Computed values

r²SCAN gives palmierite-type barium orthovanadate (+1.5% strain applied along the [1-100] axis) a lowest q = 0 optical phonon frequency ν_opt (minus sign if imaginary) of 39.05 cm⁻¹, an ε∞ (isotropic average) of 3.667 and a long-wavelength index of refraction (isotropic average) of 1.915.

OFR2 gives Ca2SSe (R-3m, no. 166) ((0001)-plane biaxial strain: +1.5%) an E_strained − E_unstrained of 3.487 meV atom⁻¹ and an avg. in-plane stress (+ = tension) of 1.602 GPa.